First-principles data

With r2SCAN meta-GGA, we obtain for trigonal Mg$_{13}$Sn$_3$B$_7$ (space group P$\bar{3}$) a calculated band gap of 0.00 eV.